{"formula": "CsSb(PO4)2", "sg": "P-3", "case": "F on O's site, site 2d at 1/3 2/3 0.15, in the growth that favours it most", "xc": "r²SCAN with HSE06 band edges", "formation energy at the VBM for charge state +1 [eV]": -2.47, "formation energy at the VBM for charge state -1 [eV]": 4.08}